[LAK on r²SCAN geometries] a-InGaZnO (In:Ga:Zn = 2:1:3), O atom (bonded to 2 Ga and 1 Zn; 3.35 Å from the defect) at an O vacancy (charge 0; the missing O was bonded to 2 In, 1 Ga and 1 Zn; nearest metals In at 1.7 Å, Zn at 1.9 Å, Ga at 2.1 Å, In at 2.7 Å and Zn at 3.7 Å) (remark: such values missed their lab check; a learned potential made the glass): ¹⁷O quadrupole coupling C_Q (eQV_zz/h) = 5.47 MHz
[DFT-r2SCAN] amorphous In-Zn mixed oxide with a molar In-to-Zn ratio of 2:1, O atom (bonded to 3 In and 2 Zn; 3.30 Å from the defect) at an O vacancy (charge +2; the missing O was bonded to 3 In and 1 Zn; nearest metals In at 2.0 Å, Zn at 2.4 Å, In at 2.5 Å, In at 2.6 Å and Zn at 3.2 Å) (remark: such values missed their lab check; a learned potential made the glass): ¹⁷O quadrupole coupling C_Q (eQV_zz/h) = -2.35 MHz, quadrupole asymmetry parameter η = 0.84
[HSE06 on r²SCAN geometries] amorphous In-Ga mixed oxide with a molar In-to-Ga ratio of 2:1, O atom (bonded to 3 In and 1 Ga; 3.73 Å from the defect) at an O vacancy (charge +2; the missing O was bonded to 1 In and 2 Ga; nearest metals Ga at 2.1 Å, In at 2.2 Å, Ga at 2.6 Å, Ga at 2.8 Å and In at 3.6 Å) (remark: such values missed their lab check; a learned potential made the glass; includes a lasting rearrangement of the glass): ¹⁷O quadrupole coupling C_Q (eQV_zz/h) = 2.29 MHz
[DFT-r2SCAN] amorphous In-Zn mixed oxide with a molar In-to-Zn ratio of 1:1, O atom (bonded to 2 In and 1 Zn; 3.68 Å from the defect) at an O vacancy (charge 0; the missing O was bonded to 3 In; nearest metals In at 2.0 Å, In at 2.3 Å, In at 2.6 Å, Zn at 3.2 Å and Zn at 3.3 Å) (remark: such values missed their lab check; a learned potential made the glass; it may ionize in a larger cell): ¹⁷O quadrupole coupling C_Q (eQV_zz/h) = 5.11 MHz, quadrupole asymmetry parameter η = 0.23